Simulation summary

- an isolated pair of neutral Br and Pt atoms, lowest electronic state found: scalar-relativistic r2SCAN relative energy E$_{rel}$ of the second-lowest vs. the lowest electronic configuration found at 0.35 Å 0.34 eV, relative energy E$_{rel}$ of the second-lowest vs. the lowest electronic configuration found at 0.4 Å 0.45 eV, relative energy E$_{rel}$ of the second-lowest vs. the lowest electronic configuration found at 1 Å 0.17 eV, relative energy E$_{rel}$ of the second-lowest vs. the lowest electronic configuration found at 2 Å 0.61 eV, relative energy E$_{rel}$ of the second-lowest vs. the lowest electronic configuration found at 2.2 Å 0.25 eV
- an isolated pair of neutral Mg and Si atoms, lowest electronic state found: scalar-relativistic r2SCAN relative energy E$_{rel}$ of the second-lowest vs. the lowest electronic configuration found at 0.125 Å 0.97 eV, relative energy E$_{rel}$ of the second-lowest vs. the lowest electronic configuration found at 0.15 Å 0.13 eV, relative energy E$_{rel}$ of the second-lowest vs. the lowest electronic configuration found at 0.2 Å 0.52 eV, relative energy E$_{rel}$ of the second-lowest vs. the lowest electronic configuration found at 0.25 Å 0.66 eV, relative energy E$_{rel}$ of the second-lowest vs. the lowest electronic configuration found at 0.3 Å 0.86 eV, relative energy E$_{rel}$ of the second-lowest vs. the lowest electronic configuration found at 0.35 Å 0.97 eV
- single gas-phase pair of neutral S and Zn atoms, energetically lowest electronic state obtained: scalar-relativistic r2SCAN relative energy E$_{rel}$ of the second-lowest vs. the lowest electronic configuration found at 0.4 Å 0.95 eV, relative energy E$_{rel}$ of the second-lowest vs. the lowest electronic configuration found at 0.45 Å 0.47 eV, relative energy E$_{rel}$ of the second-lowest vs. the lowest electronic configuration found at 2 Å 0.49 eV
- single gas-phase pair of neutral Ga and In atoms, energetically lowest electronic state obtained: scalar-relativistic r2SCAN relative energy E$_{rel}$ of the second-lowest vs. the lowest electronic configuration found at 0.35 Å 0.85 eV, relative energy E$_{rel}$ of the second-lowest vs. the lowest electronic configuration found at 0.4 Å 0.09 eV, relative energy E$_{rel}$ of the second-lowest vs. the lowest electronic configuration found at 0.9 Å 0.88 eV, relative energy E$_{rel}$ of the second-lowest vs. the lowest electronic configuration found at 1 Å 0.49 eV, relative energy E$_{rel}$ of the second-lowest vs. the lowest electronic configuration found at 1.1 Å 0.22 eV, relative energy E$_{rel}$ of the second-lowest vs. the lowest electronic configuration found at 1.2 Å 0.66 eV
- single gas-phase pair of neutral Sc and Sb atoms, energetically lowest electronic state obtained: scalar-relativistic r2SCAN relative energy E$_{rel}$ of the second-lowest vs. the lowest electronic configuration found at 1.8 Å 0.09 eV, relative energy E$_{rel}$ of the second-lowest vs. the lowest electronic configuration found at 2 Å 0.46 eV, relative energy E$_{rel}$ of the second-lowest vs. the lowest electronic configuration found at 2.2 Å 0.69 eV, relative energy E$_{rel}$ of the second-lowest vs. the lowest electronic configuration found at 2.4 Å 0.44 eV
- an isolated pair of neutral C and Sc atoms, lowest electronic state found: scalar-relativistic r2SCAN relative energy E$_{rel}$ of the second-lowest vs. the lowest electronic configuration found at 0.8 Å 0.76 eV
- single gas-phase pair of neutral Ga and Kr atoms, energetically lowest electronic state obtained: scalar-relativistic r2SCAN relative energy E$_{rel}$ of the second-lowest vs. the lowest electronic configuration found at 2.8 Å 0.83 eV, relative energy E$_{rel}$ of the second-lowest vs. the lowest electronic configuration found at 3 Å 0.57 eV, relative energy E$_{rel}$ of the second-lowest vs. the lowest electronic configuration found at 3.25 Å 0.35 eV
- an isolated pair of neutral C and Mg atoms, lowest electronic state found: scalar-relativistic r2SCAN relative energy E$_{rel}$ of the second-lowest vs. the lowest electronic configuration found at 1.4 Å 0.36 eV, relative energy E$_{rel}$ of the second-lowest vs. the lowest electronic configuration found at 1.5 Å 0.36 eV, relative energy E$_{rel}$ of the second-lowest vs. the lowest electronic configuration found at 1.6 Å 0.35 eV, relative energy E$_{rel}$ of the second-lowest vs. the lowest electronic configuration found at 1.8 Å 0.37 eV, relative energy E$_{rel}$ of the second-lowest vs. the lowest electronic configuration found at 2 Å 0.41 eV
- single gas-phase pair of neutral Ga and Lu atoms, energetically lowest electronic state obtained: scalar-relativistic r2SCAN relative energy E$_{rel}$ of the second-lowest vs. the lowest electronic configuration found at 2 Å 0.27 eV, relative energy E$_{rel}$ of the second-lowest vs. the lowest electronic configuration found at 2.2 Å 0.68 eV, relative energy E$_{rel}$ of the second-lowest vs. the lowest electronic configuration found at 2.4 Å 0.83 eV
- single gas-phase pair of neutral Sr and Re atoms, energetically lowest electronic state obtained: scalar-relativistic r2SCAN relative energy E$_{rel}$ of the second-lowest vs. the lowest electronic configuration found at 1.8 Å 0.02 eV, relative energy E$_{rel}$ of the second-lowest vs. the lowest electronic configuration found at 2 Å 0.86 eV, relative energy E$_{rel}$ of the second-lowest vs. the lowest electronic configuration found at 2.2 Å 0.68 eV, relative energy E$_{rel}$ of the second-lowest vs. the lowest electronic configuration found at 2.4 Å 0.47 eV, relative energy E$_{rel}$ of the second-lowest vs. the lowest electronic configuration found at 2.6 Å 0.18 eV
- single gas-phase pair of neutral S and Re atoms, energetically lowest electronic state obtained: scalar-relativistic r2SCAN relative energy E$_{rel}$ of the second-lowest vs. the lowest electronic configuration found at 0.9 Å 0.54 eV, relative energy E$_{rel}$ of the second-lowest vs. the lowest electronic configuration found at 1 Å 0.18 eV, relative energy E$_{rel}$ of the second-lowest vs. the lowest electronic configuration found at 1.2 Å 0.14 eV, relative energy E$_{rel}$ of the second-lowest vs. the lowest electronic configuration found at 1.4 Å 0.90 eV, relative energy E$_{rel}$ of the second-lowest vs. the lowest electronic configuration found at 1.5 Å 0.60 eV, relative energy E$_{rel}$ of the second-lowest vs. the lowest electronic configuration found at 1.6 Å 0.31 eV
- single gas-phase pair of neutral Sc and Lu atoms, energetically lowest electronic state obtained: scalar-relativistic r2SCAN relative energy E$_{rel}$ of the second-lowest vs. the lowest electronic configuration found at 0.3 Å 0.56 eV, relative energy E$_{rel}$ of the second-lowest vs. the lowest electronic configuration found at 0.35 Å 0.14 eV, relative energy E$_{rel}$ of the second-lowest vs. the lowest electronic configuration found at 0.5 Å 0.97 eV, relative energy E$_{rel}$ of the second-lowest vs. the lowest electronic configuration found at 0.6 Å 0.81 eV, relative energy E$_{rel}$ of the second-lowest vs. the lowest electronic configuration found at 0.7 Å 0.83 eV, relative energy E$_{rel}$ of the second-lowest vs. the lowest electronic configuration found at 0.8 Å 0.37 eV
- single gas-phase pair of neutral K and Zn atoms, energetically lowest electronic state obtained: scalar-relativistic r2SCAN relative energy E$_{rel}$ of the second-lowest vs. the lowest electronic configuration found at 1.5 Å 0.67 eV, relative energy E$_{rel}$ of the second-lowest vs. the lowest electronic configuration found at 1.6 Å 0.58 eV, relative energy E$_{rel}$ of the second-lowest vs. the lowest electronic configuration found at 1.8 Å 0.41 eV, relative energy E$_{rel}$ of the second-lowest vs. the lowest electronic configuration found at 2 Å 0.25 eV, relative energy E$_{rel}$ of the second-lowest vs. the lowest electronic configuration found at 2.2 Å 0.09 eV, relative energy E$_{rel}$ of the second-lowest vs. the lowest electronic configuration found at 2.4 Å 0.08 eV
- single gas-phase pair of neutral Be and Sr atoms, energetically lowest electronic state obtained: scalar-relativistic r2SCAN relative energy E$_{rel}$ of the second-lowest vs. the lowest electronic configuration found at 0.125 Å 0.68 eV, relative energy E$_{rel}$ of the second-lowest vs. the lowest electronic configuration found at 0.15 Å 0.65 eV, relative energy E$_{rel}$ of the second-lowest vs. the lowest electronic configuration found at 0.2 Å 0.64 eV, relative energy E$_{rel}$ of the second-lowest vs. the lowest electronic configuration found at 0.25 Å 0.69 eV, relative energy E$_{rel}$ of the second-lowest vs. the lowest electronic configuration found at 0.3 Å 0.39 eV, relative energy E$_{rel}$ of the second-lowest vs. the lowest electronic configuration found at 0.35 Å 0.06 eV
- an isolated pair of neutral S and Sc atoms, lowest electronic state found: scalar-relativistic r2SCAN relative energy E$_{rel}$ of the second-lowest vs. the lowest electronic configuration found at 0.5 Å 0.48 eV, relative energy E$_{rel}$ of the second-lowest vs. the lowest electronic configuration found at 0.8 Å 0.15 eV, relative energy E$_{rel}$ of the second-lowest vs. the lowest electronic configuration found at 0.9 Å 0.36 eV, relative energy E$_{rel}$ of the second-lowest vs. the lowest electronic configuration found at 1 Å 0.20 eV, relative energy E$_{rel}$ of the second-lowest vs. the lowest electronic configuration found at 1.1 Å 0.19 eV, relative energy E$_{rel}$ of the second-lowest vs. the lowest electronic configuration found at 1.2 Å 0.08 eV
- an isolated pair of neutral Rb and Pd atoms, lowest electronic state found: scalar-relativistic r2SCAN relative energy E$_{rel}$ of the second-lowest vs. the lowest electronic configuration found at 0.3 Å 0.42 eV, relative energy E$_{rel}$ of the second-lowest vs. the lowest electronic configuration found at 0.35 Å 0.86 eV, relative energy E$_{rel}$ of the second-lowest vs. the lowest electronic configuration found at 0.4 Å 0.55 eV, relative energy E$_{rel}$ of the second-lowest vs. the lowest electronic configuration found at 0.5 Å 0.12 eV, relative energy E$_{rel}$ of the second-lowest vs. the lowest electronic configuration found at 0.7 Å 0.87 eV
- single gas-phase pair of neutral Be and Co atoms, energetically lowest electronic state obtained: scalar-relativistic r2SCAN relative energy E$_{rel}$ of the second-lowest vs. the lowest electronic configuration found at 0.1 Å 0.74 eV, relative energy E$_{rel}$ of the second-lowest vs. the lowest electronic configuration found at 0.125 Å 0.66 eV, relative energy E$_{rel}$ of the second-lowest vs. the lowest electronic configuration found at 0.15 Å 0.62 eV, relative energy E$_{rel}$ of the second-lowest vs. the lowest electronic configuration found at 0.2 Å 0.67 eV, relative energy E$_{rel}$ of the second-lowest vs. the lowest electronic configuration found at 0.25 Å 0.80 eV, relative energy E$_{rel}$ of the second-lowest vs. the lowest electronic configuration found at 0.3 Å 0.92 eV
- single gas-phase pair of neutral Mg and Al atoms, energetically lowest electronic state obtained: scalar-relativistic r2SCAN relative energy E$_{rel}$ of the second-lowest vs. the lowest electronic configuration found at 0.7 Å 0.32 eV, relative energy E$_{rel}$ of the second-lowest vs. the lowest electronic configuration found at 0.8 Å 0.72 eV, relative energy E$_{rel}$ of the second-lowest vs. the lowest electronic configuration found at 0.9 Å 0.90 eV, relative energy E$_{rel}$ of the second-lowest vs. the lowest electronic configuration found at 1 Å 0.98 eV, relative energy E$_{rel}$ of the second-lowest vs. the lowest electronic configuration found at 1.8 Å 0.59 eV, relative energy E$_{rel}$ of the second-lowest vs. the lowest electronic configuration found at 2 Å 0.13 eV
- an isolated pair of neutral C and Zn atoms, lowest electronic state found: scalar-relativistic r2SCAN relative energy E$_{rel}$ of the second-lowest vs. the lowest electronic configuration found at 1 Å 0.13 eV, relative energy E$_{rel}$ of the second-lowest vs. the lowest electronic configuration found at 1.1 Å 0.44 eV, relative energy E$_{rel}$ of the second-lowest vs. the lowest electronic configuration found at 1.2 Å 0.78 eV
- an isolated pair of neutral Na and Os atoms, lowest electronic state found: scalar-relativistic r2SCAN relative energy E$_{rel}$ of the second-lowest vs. the lowest electronic configuration found at 1.6 Å 0.10 eV, relative energy E$_{rel}$ of the second-lowest vs. the lowest electronic configuration found at 1.8 Å 0.39 eV, relative energy E$_{rel}$ of the second-lowest vs. the lowest electronic configuration found at 2 Å 0.35 eV, relative energy E$_{rel}$ of the second-lowest vs. the lowest electronic configuration found at 2.2 Å 0.24 eV, relative energy E$_{rel}$ of the second-lowest vs. the lowest electronic configuration found at 2.4 Å 0.15 eV
- single gas-phase pair of neutral Ru and W atoms, energetically lowest electronic state obtained: scalar-relativistic r2SCAN relative energy E$_{rel}$ of the second-lowest vs. the lowest electronic configuration found at 0.9 Å 0.46 eV, relative energy E$_{rel}$ of the second-lowest vs. the lowest electronic configuration found at 1 Å 0.51 eV, relative energy E$_{rel}$ of the second-lowest vs. the lowest electronic configuration found at 1.1 Å 0.16 eV, relative energy E$_{rel}$ of the second-lowest vs. the lowest electronic configuration found at 1.2 Å 0.04 eV, relative energy E$_{rel}$ of the second-lowest vs. the lowest electronic configuration found at 1.3 Å 0.19 eV, relative energy E$_{rel}$ of the second-lowest vs. the lowest electronic configuration found at 1.4 Å 0.60 eV
- single gas-phase pair of neutral Sr and Zr atoms, energetically lowest electronic state obtained: scalar-relativistic r2SCAN relative energy E$_{rel}$ of the second-lowest vs. the lowest electronic configuration found at 1.8 Å 0.37 eV, relative energy E$_{rel}$ of the second-lowest vs. the lowest electronic configuration found at 2 Å 0.01 eV, relative energy E$_{rel}$ of the second-lowest vs. the lowest electronic configuration found at 2.2 Å 0.22 eV, relative energy E$_{rel}$ of the second-lowest vs. the lowest electronic configuration found at 2.4 Å 0.42 eV, relative energy E$_{rel}$ of the second-lowest vs. the lowest electronic configuration found at 2.6 Å 0.32 eV
- Pd + Pd system (two neutral atoms in free space), energetically lowest electronic state obtained: scalar-relativistic r2SCAN relative energy E$_{rel}$ of the second-lowest vs. the lowest electronic configuration found at 1.6 Å 0.21 eV, relative energy E$_{rel}$ of the second-lowest vs. the lowest electronic configuration found at 1.8 Å 0.13 eV, relative energy E$_{rel}$ of the second-lowest vs. the lowest electronic configuration found at 2 Å 0.13 eV, relative energy E$_{rel}$ of the second-lowest vs. the lowest electronic configuration found at 2.2 Å 0.19 eV, relative energy E$_{rel}$ of the second-lowest vs. the lowest electronic configuration found at 2.4 Å 0.56 eV
- single gas-phase pair of neutral Li and Ti atoms, energetically lowest electronic state obtained: scalar-relativistic r2SCAN relative energy E$_{rel}$ of the second-lowest vs. the lowest electronic configuration found at 0.07 Å 0.98 eV, relative energy E$_{rel}$ of the second-lowest vs. the lowest electronic configuration found at 0.125 Å 0.49 eV, relative energy E$_{rel}$ of the second-lowest vs. the lowest electronic configuration found at 0.15 Å 0.29 eV, relative energy E$_{rel}$ of the second-lowest vs. the lowest electronic configuration found at 0.5 Å 0.66 eV, relative energy E$_{rel}$ of the second-lowest vs. the lowest electronic configuration found at 0.6 Å 0.48 eV, relative energy E$_{rel}$ of the second-lowest vs. the lowest electronic configuration found at 0.7 Å 0.83 eV